Q: What does HSE06 give for Na5MoNO4 in Cmcm, #63?
A: The theoretical widest gap near the Fermi level is 4.160 eV and the theoretical gap between filled and empty levels is 4.160 eV.

Task: estimate the DD-r2SCANH result for mercury at the gallium position (Hg_Ga) (site 1 of 3) in m-GaTe (dopant: Hg, 16.7%) (remark: doubtful: the moment doesn't fit the electron count, so bands are partly filled on this k-mesh).
Answer: theoretical widest gap near the Fermi level 1.133 eV, theoretical gap between filled and empty levels 0.000 eV, net spin moment of the cell 0.556 μB and largest spin moment on one atom 0.209 μB
Experimentally, undoped GaTe (layered, C2/m) has a band gap of 1.8 eV (0 K).

Q: What does M05 give for GaAl5N4P2 in P3m1, #156?
A: The theoretical widest gap near the Fermi level is 1.053 eV and the theoretical gap between filled and empty levels is 1.053 eV.

Task: estimate the HSE06 result for La3BiO3 in C2/m, #12.
Answer: theoretical widest gap near the Fermi level 1.101 eV and theoretical gap between filled and empty levels 1.101 eV